Computed values

amorphous 4:1:1 indium-gallium-zinc oxide, O atom (bonded to 1 In and 2 Ga; 3.46 Å from the defect) at an O vacancy (charge +2; the missing O was bonded to 3 In and 1 Zn; nearest metals In at 2.3 Å, In at 2.4 Å, In at 2.4 Å, Zn at 2.7 Å and Ga at 3.6 Å) by HSE06 on r2SCAN geometries (remark: such values missed their lab check; a learned potential made the glass; includes a lasting rearrangement of the glass) -> ¹⁷O C_Q 5.37 MHz